| crystal | space group | system | theory | mean distance from N to 2 O neighbours (for the defect's N) [Å] |
|---|---|---|---|---|
| HfO2 | Pca21 | N on O's site next to Sr on Hf's site, charge +2, at a 3-fold site of O, C1 symmetry | RPBE at r2SCAN's lattice | 1.368 |